Simulation summary

[PET-OMat-S (machine-learned potential)] Ga1 Hf3 Zn2 (P4/mmm) (remark: without LO-TO splitting): highest phonon wavenumber at q = 0 (without LO–TO splitting) = 189 cm-1
[PBEsol] FeB-type zirconium monosilicide (remark: without LO-TO splitting): highest phonon wavenumber at q = 0 (without LO–TO splitting) = 404 cm-1